First-principles data

CoTlF6 [R-3] was studied in PET-OMat-S (machine-learned potential), where its Voigt–Reuss–Hill shear modulus equals 22.09 GPa, its Young's modulus E in the Hill approximation equals 50.61 GPa, its C11 equals 44.73 GPa, its C12 equals -2.41 GPa, its C13 equals 21.41 GPa and its C33 equals 67.40 GPa.